DFT results

Formula  System  Theory  Change in outward dipole moment per cell from the pre-reaction to the post-reaction surface (any gaseous product removed) [e Å]
α-cristobalite SiO2(101) with 4.9 single silanols per nm²  reaction O-H* + O-Sn(NMe2)3* → (O)2Sn(NMe2)2* + HNMe2 (later ligand exchange; following O-H* + Sn(NMe2)4 → O-Sn(NMe2)3* + HNMe2; the grafted Sn is bonded to one O of the surface), 1.63 nm² cell  r²SCAN+rVV10  -0.33